First-principles data

titanium platinum phosphide (TiPt5P) (P4/mmm) / HSE06 / average volume per atom: 15 Å³/atom